| Compound | Symmetry | Functional | Result |
|---|---|---|---|
| rhombohedral RuNi3Cu3Al | R3m | r2SCAN meta-GGA | formation energy per atom 0.00 eV/atom |
| orthorhombic NiCo2Cu2Al | Imm2 | HSE06 hybrid DFT | calculated Eg 0.00 eV |